Calculated properties

- compressively strained SiO2/Si(001) (1.5% biaxial), Si atom (bonded to 3 O at 1.61 to 1.64 Å and 1 Si at 2.39 Å; 1.2 Å from the defect's centre; 3.3 Å into the amorphous SiO2 from the interface) at an O vacancy (charge 0; 2.7 Å into the amorphous SiO2 from the interface) in a stack: r2SCAN ΔSCF on HSE06 geometries (remark: atoms' shifts narrowly missed their lab check; one small model of the interface; the frozen core made Si's shifts 12% too large in test molecules) Si 2p chemical shift relative to the same atom in the absence of the defect -0.75 eV
- Si0.75Ge0.25(110)/SiO2 heterostructure with the Si0.75Ge0.25 epitaxially strained to Si, Si atom (bonded to 3 O at 1.58 to 1.62 Å and 1 Cl at 2.00 Å; bonded to the added Cl; 4.2 Å into the amorphous SiO2 from the interface) at a Si dangling bond (backed by three O) with added Cl (charge 0; 4.6 Å into the amorphous SiO2 from the interface) in a stack: r2SCAN ΔSCF on HSE06 geometries (remark: atoms' shifts narrowly missed their lab check; one small model of the interface; the frozen core made Si's shifts 12% too large in test molecules) Si 2p chemical shift relative to the same atom in the absence of the defect 0.54 eV
- SiO2-covered 4H-SiC(11-20), Si atom (bonded to 2 O at 1.62 to 1.74 Å and 2 C at 1.86 to 1.88 Å; 1.9 Å from the defect's centre; 0.7 Å into the 4H-SiC from the interface) at a C vacancy (charge 0; 0.8 Å into the 4H-SiC from the interface) in a stack: PBEsol ΔSCF on HSE06 geometries (remark: atoms' shifts narrowly missed their lab check; one small model of the interface; atoms move off their sites; the frozen core made Si's shifts 12% too large in test molecules) Si 2p core-level shift relative to the mean binding energy inside defect-free 4H-SiC 1.45 eV, initial-state part of ΔEB(Si 2p) w.r.t. the mean EB of interior sites in 4H-SiC with the defect absent 0.99 eV, total minus initial-state Si 2p core-level shift, both referenced to the mean line inside defect-free 4H-SiC 0.46 eV